{"compound": "gaseous W(NH2)", "system": "name: amidotungsten", "method": "ωB97M-V//ωB97X-D3(BJ)", "remark": "a ground state's spin is unsure", "proportion of W 6s character in the vertically ionised molecular orbital [%]": 83, "proportion of W 5d character in the vertically ionised molecular orbital [%]": 12, "r_rms (ionized orbital, vertical ionization) [Å]": 1.9}
{"compound": "gaseous WCl(OH)", "system": "name: chloro(hydroxo)tungsten", "method": "ωB97M-V//ωB97X-D3(BJ)", "remark": "a ground state's spin is unsure", "proportion of W 6s character in the vertically ionised molecular orbital [%]": 59, "proportion of W 5d character in the vertically ionised molecular orbital [%]": 39, "r_rms (ionized orbital, vertical ionization) [Å]": 1.7}
{"compound": "gaseous W(OMe)", "system": "name: methoxotungsten", "method": "ωB97M-V//ωB97X-D3(BJ)", "remark": "a ground state's spin is unsure", "proportion of W 6s character in the vertically ionised molecular orbital [%]": 85, "proportion of W 5d character in the vertically ionised molecular orbital [%]": 11, "r_rms (ionized orbital, vertical ionization) [Å]": 1.9}
{"compound": "gaseous W(C6H6)", "system": "name: (benzene)tungsten", "method": "ωB97M-V//ωB97X-D3(BJ)", "remark": "a ground state's spin is unsure", "proportion of W 6s character in the vertically ionised molecular orbital [%]": 83, "proportion of the orbital vacated on vertical ionisation lying outside the occupied shells of the free atoms [%]": 11, "r_rms (ionized orbital, vertical ionization) [Å]": 2.0}